Computed values

According to r2SCAN, a neutral vacant Sb site (next to 1 Ga and 3 In) in GaIn5Sb6 (space group P2) (24-atom cell, from the pure elements) has a formation energy of 2.52 eV.

According to AM05, a neutral Si vacancy (9-fold site) in YRh6Si4 (space group P-6m2) (33-atom cell, from the pure elements) (remark: doubtful: it includes the strain energy of another functional's geometry) has a formation energy of 5.06 eV.

According to optB88-vdW, a neutral Zr-on-Te antisite (site 4 of 7) in HfSTe7Zr3 (space group P3m1) (48-atom cell, from the pure elements) (remark: doubtful: it includes the strain energy of another functional's geometry) has a formation energy of 3.03 eV.

According to LDA, a neutral Si-on-Ti antisite in HfO8SiTi2 (space group P2/m) (48-atom cell, from the pure elements) (remark: doubtful: it includes the strain energy of another functional's geometry) has a formation energy of 1.78 eV.

According to PBEsol, a neutral vacant In site (site 4 of 5) in In12La3Mg (space group P4/mmm) (32-atom cell, from the pure elements) has a formation energy of 1.52 eV.

According to GAM, a neutral vacant Ni site (site 1 of 3) in CoFe2MnNi8 (space group P4/mmm) (48-atom cell, from the pure elements) (remark: doubtful: it includes the strain energy of another functional's geometry) has a formation energy of 2.51 eV.

At the SevenNet-0 (machine-learned potential) level, a neutral Cu vacancy in K3CuC4N4 (space group R3c) (48-atom cell, from the pure elements) shows a formation energy of 2.20 eV.

According to LDA, a neutral vacant Al site (site 3 of 3) in Al3N7Sc4 (space group Cm) (42-atom cell, from the pure elements) (remark: doubtful: it includes the strain energy of another functional's geometry) has a formation energy of 7.61 eV.

At the PBEsol level, a neutral vacant Zn site (site 1 of 3) in CaSr2Zn9 (space group C2/m) (36-atom cell, from the pure elements) shows a formation energy of 1.13 eV.

According to PBEsol, a neutral Ga-on-Ti antisite in Ga6Ti (space group P63/mmc) (28-atom cell, Ga-rich) has a formation energy of 0.97 eV.

According to r2SCAN, a neutral vacant Ru site in Al3RhRu2 (space group P-3m1) (36-atom cell, from the pure elements) has a formation energy of 1.51 eV.

At the PET-OMat-S (machine-learned potential) level, a neutral Zn vacancy (site 2 of 3) in MgAu6Zn5 (space group C2/m) (24-atom cell, from the pure elements) shows a formation energy of 0.48 eV.

At the LDA level, a neutral Ge-on-Cl antisite (site 2 of 2) in Cl6GeLi2Pb (space group R3) (40-atom cell, from the pure elements) (remark: doubtful: it includes the strain energy of another functional's geometry) shows a formation energy of 4.37 eV.

At the HSE06 level, a neutral Mn-on-S antisite in BaMnO8S2 (space group R-3) (36-atom cell, from the pure elements) (remark: doubtful: it includes the strain energy of another functional's geometry) shows a formation energy of 3.49 eV.

At the HSE06 level, a neutral Ti-on-Nb antisite in TiNbRu2 (space group P4/mmm) (32-atom cell, from the pure elements) (remark: doubtful: it includes the strain energy of another functional's geometry) shows a formation energy of -1.47 eV.

At the PBEsol level, a neutral vacant Pt site (4-fold site) in MnPt3Si4Y2 (space group P-4m2) (30-atom cell, from the pure elements) shows a formation energy of 3.35 eV.

At the HSE06 level, a neutral Cu-on-Pd antisite (site 3 of 3) in Pd5CuGa6 (space group C2/m) (36-atom cell, from the pure elements) (remark: doubtful: it includes the strain energy of another functional's geometry) shows a formation energy of 1.26 eV.

According to r²SCAN+SOC, a neutral vacant Te site (next to 2 Cd and 2 Zn) in Cd3S3TeZn (space group P1) (32-atom cell, from the pure elements) (remark: doubtful: it includes the strain energy of another functional's geometry) has a formation energy of 2.66 eV.

At the r²SCAN+D3(BJ) level, a neutral vacant O site in scheelite-type LuO4P (24-atom cell, from the pure elements) (remark: doubtful: it includes the strain energy of another functional's geometry) shows a formation energy of 5.26 eV.

According to r²SCAN+SOC, a neutral vacant Pt site (5-fold site) in Ge4InPt3Sr2 (space group P-4m2) (30-atom cell, from the pure elements) (remark: doubtful: it includes the strain energy of another functional's geometry) has a formation energy of 2.37 eV.

According to SOGGA, a neutral Y vacancy in Y2Ni4CuP3 (space group P-4m2) (40-atom cell, from the pure elements) (remark: doubtful: it includes the strain energy of another functional's geometry) has a formation energy of 4.99 eV.

According to PET-OMat-S (machine-learned potential), a neutral vacant N site (site 2 of 2) in Ge4N3Sc10 (space group I4/mmm) (34-atom cell, from the pure elements) has a formation energy of 4.29 eV.

At the HSE06 level, a neutral vacant P site in BaCuPS4 (space group I-4) (28-atom cell, from the pure elements) (remark: doubtful: it includes the strain energy of another functional's geometry) shows a formation energy of 2.05 eV.

At the PBEsol level, a neutral N interstitial in Ga2Pt9Ta (space group P4/mmm) (24-atom cell, from the pure elements) shows a formation energy of 3.37 eV.

According to HSE06, the neutral Ti self-interstitial in S8Ti2VZr (space group P-1) (36-atom cell, from the pure elements) (remark: doubtful: it includes the strain energy of another functional's geometry) has a formation energy of -6.47 eV.

At the PBEsol level, a neutral Sc-on-In antisite in In2N6Sc3Y (space group P-3m1) (36-atom cell, from the pure elements) shows a formation energy of -4.33 eV.

At the LDA level, a neutral Hg-on-S antisite (next to 4 Zn) in HgS3Se3Zn5 (space group Pm) (24-atom cell, from the pure elements) (remark: doubtful: it includes the strain energy of another functional's geometry) shows a formation energy of 3.75 eV.

At the HSE06 level, a neutral vacant N site in N2TeU2 (space group P-3m1) (30-atom cell, from the pure elements) (remark: doubtful: it includes the strain energy of another functional's geometry) shows a formation energy of 1.28 eV.

At the PBEsol level, a neutral Cu-on-As antisite (next to 3 Cu) in As2CuNiSr2 (space group P-6m2) (24-atom cell, from the pure elements) (remark: doubtful) shows a formation energy of 2.85 eV.

According to HSE06, a neutral Ta-on-Fe antisite in FeTa6V (space group I4/mmm) (32-atom cell, from the pure elements) (remark: doubtful: it includes the strain energy of another functional's geometry) has a formation energy of -0.21 eV.

According to PET-OMat-S (machine-learned potential), a neutral Zn vacancy (site 4 of 4) in CdHg3Zn4S8 (space group P3m1) (48-atom cell, from the pure elements) has a formation energy of 3.48 eV.

At the PET-OMAD-S (machine-learned potential) level, a neutral vacant Sr site in In6Mg2Sr (space group Immm) (36-atom cell, from the pure elements) shows a formation energy of 2.24 eV.